Calculated properties

NaSbTe2 (R-3m), neutral Te interstitial, 28-atom cell, from the pure elements
functional: LAK
remark: doubtful: it includes the strain energy of another functional's geometry
formation enthalpy: 2.50 eV

BaSrTa2N2O4 (I-42m)
functional: GGA-PBE
remark: doubtful: the cell and its end members may not have kept one structure
energy relative to the composition-weighted average of SrTaNO2 and BaTaNO2 in their I4/mcm forms: 11.20 meV atom⁻¹

HfZrO4 (Cmmm), neutral O vacancy (next to 2 Hf and 1 Zr), 24-atom cell
functional: HSE06@PBE
calculated largest gap near EF: 3.342 eV
calculated E_gap (HOMO-LUMO): 1.821 eV

(100)-oriented Ti3Nb surface (I4/mmm), d_slab = 8.0 Å
functional: GGA-PBEsol
remark: doubtful: it includes the strain energy of another functional's geometry
γ_surf: 1.89 J m-2

Co3Zn2 (P3m1)
functional: PET-OMat-S (machine-learned potential)
K0: 135 GPa

Fe2PtPdNi8 (Pm)
functional: PET-OMat-S (machine-learned potential)
E_f: -0.06 eV per atom

ordered In0.75Al0.25P (Pmm2), neutral V_P (next to 4 In), 32-atom simulation cell
functional: GGA-PBE
remark: doubtful: the moment doesn't fit the electron count, so bands are partly filled on this k-mesh
total spin moment per cell: 0.847 μ_B
maximum atom-resolved spin moment: 0.034 μ_B

(100)-oriented rutile SnO2 surface, d_slab = 4.8 Å
functional: GGA-PBEsol
calculated bandgap: 1.81 eV
experiment: SnO2 (P42/mnm): band gap = 3.6 eV (n-type)